Simulation summary

HSE06 predicts that a pair made of a substitutional zirconium impurity at the hafnium site and interstitial hydrogen in monoclinic HfO$_{2}$ (charge 0, spin 1/2, about C1 symmetry, nucleus: Hf with 7 O at 2.05 to 2.25 Å, 3.34 Å from the atom with the most spin) (remark: hardly checked against measurements for such a metal; this charge is never the stable one; the isotropic part lacks core polarization) has a hafnium-177 hyperfine interaction tensor eigenvalue closest to zero of 13.2 MHz, a ¹⁷⁷Hf principal hyperfine coupling constant (middle by magnitude) of 14.7 MHz and a ¹⁷⁷Hf principal hyperfine coupling constant (largest in magnitude) of 14.9 MHz. HSE06 gives a substitutional antimony impurity at the hafnium site in hafnon (HfSiO$_{4}$) (charge 0, spin 1/2, about D2d symmetry, nucleus: Hf with 8 O at 2.11 to 2.27 Å, 3.63 Å from the atom with the most spin, mean of 4 alike) (remark: this charge is never the stable one; the isotropic part lacks core polarization) a hafnium-177 hyperfine interaction tensor eigenvalue closest to zero of -2.79 MHz, a ¹⁷⁷Hf principal hyperfine coupling constant (middle by magnitude) of -2.85 MHz and a ¹⁷⁷Hf principal hyperfine coupling constant (largest in magnitude) of -3.14 MHz. HSE06 predicts that a pair made of a substitutional strontium impurity at the hafnium site and an oxygen monovacancy in ordered Hf$_{0.5}$Zr$_{0.5}$O$_{2}$ (space group Pc, No. 7) (polar orthorhombic phase, Hf and Zr in alternate (001) planes, charge +1, spin 1/2, on the O site with 2 Hf and 1 Zr at a mean 2.11 Å, about C1 symmetry, nucleus: Hf with 8 O at 2.05 to 2.83 Å, 2.83 Å from the atom with the most spin) (remark: this charge is never the stable one; the isotropic part lacks core polarization) has a hafnium-177 hyperfine interaction tensor eigenvalue closest to zero of -8.40 MHz, a ¹⁷⁷Hf principal hyperfine coupling constant (middle by magnitude) of -8.95 MHz and a ¹⁷⁷Hf principal hyperfine coupling constant (largest in magnitude) of -9.92 MHz. HSE06 predicts that Hf on C's site in C (space group Fd-3m) (charge -1, spin 1/2, about D2d symmetry, nucleus: Hf with 12 C at 1.92 to 2.60 Å, part of the defect and with the most spin) (remark: hardly checked against measurements for such a metal; the orbital term is left out, and may be large; the isotropic part lacks core polarization) has a hafnium-177 hyperfine interaction tensor eigenvalue closest to zero of -7.40 MHz, a ¹⁷⁷Hf principal hyperfine coupling constant (middle by magnitude) of -7.40 MHz and a ¹⁷⁷Hf principal hyperfine coupling constant (largest in magnitude) of -34.7 MHz.